PBEsol predicts that tetragonal Ba1 Ru2 Sb2 (I4/mmm) has a calculated band gap of 0.00 eV.
vdW-DF2 gives monoclinic Y₂O₃ (C2/m) (+1.12% shear strain between [100] and [010]) a calculated band gap of 4.12 eV. Measurements on unstrained Y2O3 (Ia-3) find a band gap of 5.6 eV (approximate).
HSE06 predicts that orthorhombic ordered Sn₀.₁₂₅Si₀.₈₇₅ (Amm2) has a calculated band gap of 0.71 eV.
PBEsol+DMFT predicts that Hf4Ni4AlGaSb2 (I-4) has a calculated band gap of 0.43 eV.
HISS predicts that orthorhombic B4 Ni1 Zr1 (Cmmm) has a calculated band gap of 0.00 eV.
CAM-B3LYP gives trigonal Cd1 Pb2 Se2 Te1 (P3m1) a calculated band gap of 2.98 eV.
HSE06 gives trigonal Cd1 F6 Ga1 In1 (P312) (+3.6% biaxial strain in the (0001) plane) a calculated band gap of 3.48 eV.
rev-vdW-DF2+U predicts that trigonal Al1 Eu1 Ge2 In1 (P3m1) has a calculated band gap of 0.00 eV.
HSE06 gives hexagonal Cu1 Nb1 Zn1 (P6̄m2) (on the lattice of NbIrZn) a calculated band gap of 0.00 eV.
PBEsol predicts that Y6Co4NiPd (I4/mmm) has a calculated band gap of 0.00 eV.
optB86b-vdW gives tetragonal Ag1 Ni2 S4 V1 (P4̄2m) (+2.4% uniaxial strain along [110]) a calculated band gap of 0.00 eV.
WC predicts that rhombohedral La1 Na1 Te2 (R3̄m) has a calculated band gap of 1.45 eV.